Simulation summary

According to hybrid DFT (HSE06), the (010) face of Li3Tl2Br5 (C2/m, #12) (8.3 Å film) has a surface energy γ of 0.14 J/m2.

According to hybrid DFT (HSE06), NiAg2Cu3Ir (Cm, #8) has an enthalpy of formation of 0.29 eV per atom.

At the DFT (r2SCAN) level, the (100) face of KLiZnTe2 (C2/m, #12) (6.0 Å film) shows an ionization potential (IP) of 3.99 eV.

At the PET-OMAD-S (machine-learned potential) level, a neutral Zn antisite on the Ru site in Zr3RuZn2 (P-3m1, #164) (36-atom cell, from the pure elements) shows a formation enthalpy of 0.36 eV.

According to SCAN, Hf5Te4 (I4/m, #87) has a density of states N(E) averaged over approximately EF ± 0.4 eV of 0.546 states/eV per atom.

At the hybrid DFT (HSE06) level, a neutral Mn vacancy defect in LaMnGe (P4/nmm, #129) (24-atom cell) shows a M_tot per cell of 25.6 Bohr magnetons and a highest spin magnetic moment among all atomic sites of 4.008 Bohr magnetons.

At the DFT (r2SCAN) level, As substituting for S (next to 2 Cd and 2 Zn) in CdZn3S2Se2 (Amm2) (12.5% As) (remark: doubtful) shows a M_tot per cell of 0.332 Bohr magnetons and a highest spin magnetic moment among all atomic sites of 0.076 Bohr magnetons.

According to DFT (r2SCAN), a neutral Y antisite on the Mg site in Mg3Y3PtCuZn (P3, #143) (27-atom cell, from the pure elements) has a formation enthalpy of 0.50 eV.

According to PET-OMat-S (machine-learned potential), Mg3Ir2PtIn3 (P-62m, #189) has a lowest zone-center optical phonon frequency (negative if imaginary) of 56.78 cm^-1.

According to DFT (PBEsol), the (11-20) face of ordered Hf0.25Zr0.75Sb0.5P0.5 (P3m1, #156) (9.5 Å film) has an average nearest-neighbor distance of 2.587 Å, a vertical distance between the film's topmost and bottommost nuclei of 8.036 Å and a minimum interatomic distance of 2.442 Å.

According to DFT (r2SCAN), O substituting for N in Al4NP3 (Cm, #8) (16.7% O) has a unit-cell edge length a of 12.15 Å, a b of 3.730 Å, a unit-cell parameter c of 6.356 Å and a change in average atomic volume of 0.954 %.

According to DFT-LDA, a (110)-oriented film of HfAuAg (about 8 Å thick, with Cd for the outermost Ag) has a calculated band-gap energy of 0.00 eV.

At the hybrid DFT (HSE06) level, Pb substituting for Au in KAuTe (P63/mmc, #194) (12.5% Pb) (remark: doubtful: a missing or small moment may come from starting with too little spin, or none) shows a M_tot per cell of 0.000 Bohr magnetons and a highest spin magnetic moment among all atomic sites of 0.000 Bohr magnetons.

At the GAM level, Rh3Co7 (Amm2) (remark: doubtful: it includes the strain energy of another functional's geometry) shows an enthalpy of formation of 0.00 eV per atom.

At the DFT-LDA level, the (010) surface of ZnAl3 (C2/m) (5.6 Å film) shows a density of states N(E) averaged over approximately EF ± 0.2 eV of 0.460 states/eV per atom.

At the HLE16 level, the (001) face of FeTi2O5 (Cmcm, #63) (10.0 Å film) shows an E_vac − E_CBM of 5.56 eV.

At the r2SCAN+rVV10 level, Hf substituting for In (site 2 of 2) in In2Al2BAs5 (R3m, #160) (1 in 8) (remark: doubtful: the moment doesn't fit the electron count, so bands are partly filled on this k-mesh) shows a M_tot per cell of 0.718 Bohr magnetons and a highest spin magnetic moment among all atomic sites of 0.232 Bohr magnetons.

At the DFT (r2SCAN) level, the (100) face of HfNbSn (I4/mmm, #139) (4.0 Å film) shows a workfunction of 4.11 eV.

According to DFT (r2SCAN), the (101) face of MgNb2Ir3 (P4/mmm, #123) (11.3 Å film) has an average nearest-neighbor distance of 2.646 Å, a vertical distance between the film's topmost and bottommost nuclei of 10.30 Å and a minimum interatomic distance of 2.503 Å.

According to DFT (r2SCAN), O substituting for N in Cr3PdN (Pm-3m, #221) (12.5% O) (remark: not the ground state; doubtful: this method may have relaxed the cell to another structure than the given one) has a density of states N(E) averaged over approximately EF ± 0.4 eV of 1.087 states/eV per atom.

At the DFT (PBEsol) level, a (001) film of Pd3AuSn (about 9 Å thick (on the ordered crystal's own axes), with Sb for the outermost Sn) shows a workfunction of 4.97 eV.

According to v2-sregTM, Sr3Al2SnGe (Imm2, #44) has a density of states N(E) averaged over approximately EF ± 0.2 eV of 0.290 states/eV per atom.

According to hybrid DFT (HSE06), ordered Cu2Zn0.5Hg0.5GeSSe3 (Cm, #8) has a calculated band-gap energy of 0.86 eV.

At the evGW0@r2SCAN level, InAlTe2S (Cm, #8) shows a calculated band-gap energy of 1.31 eV.

According to PET-OMAD-S (machine-learned potential), Mg3RhCu2 (P-3m1, #164) has a C44 of 27.16 GPa, a ν (Hill average) of 0.347, a longitudinal wave velocity of the polycrystalline aggregate of 4.724 km s⁻¹, a speed of sound (shear waves, polycrystal) of 2.287 km s⁻¹ and a Debye temperature from elastic constants of 311.0 K.

At the DFT (PBEsol) level, the (010) surface of Ni7In3 (C2/m) (5.7 Å film) shows a surface energy γ of 1.75 J/m2.

According to PBEsol+DMFT, Se substituting for N in gamma′-Co4N (1 in 8) has a largest lasting magnetic moment of any d shell in the paramagnetic regime of 1.721 Bohr magnetons and a largest instantaneous d-shell magnetic moment of 1.919 Bohr magnetons.

According to hybrid DFT (HSE06), the (11-20) surface of KIrS2 (R3m) (12.9 Å film) has an E_vac − E_CBM of 2.57 eV.

At the DFT (r2SCAN) level, a neutral As vacancy (site 1 of 2) in Ga6NP3As2 (P1) (24-atom cell) shows a mean outward relaxation of the nearest neighbours around the defect of -0.244 Å and a maximum atomic displacement in the host lattice of 0.715 Å.

According to DFT (r2SCAN), Au substituting for Pt in Pt2Ni3 (R-3m, #166) (7.14% Au) has a density of states N(E) averaged over approximately EF ± 0.4 eV of 0.947 states/eV per atom, a near-EF spin polarization of -64.20 %, a M_tot per cell of 20.24 Bohr magnetons and a highest spin magnetic moment among all atomic sites of 0.953 Bohr magnetons.

According to DFT (r2SCAN), the (110) surface of Mn4CoAl5 (P4/mmm) (5.8 Å film) has a density of states N(E) averaged over approximately EF ± 0.2 eV of 0.521 states/eV per atom, a near-EF spin polarization of -51.53 % and a highest spin magnetic moment among all atomic sites of 3.840 Bohr magnetons.

At the SG4 level, the (001) surface of Pd8Al (I4/mmm) (3.9 Å film) (remark: doubtful: it includes the strain energy of another functional's geometry) shows a surface energy γ of 1.98 J/m2.